Simulation summary

[r²SCAN] bare wurtzite ZnO(10-10), recoil ejection of Zn from the surface, kick along the outward normal to the Zn atom, which has 3 Zn-O bonds to the surface and lies 0.34 Å below the highest atom, 1.34 nm² cell at 0 K: mean Zn-O bond length between it and the substrate before the kick = 1.90 angstrom, net Bader charge of the kicked zinc atom prior to recoil = 1.22 e, mean Bader charge ⟨q_O⟩ of its bonding partners before the recoil = -1.24 e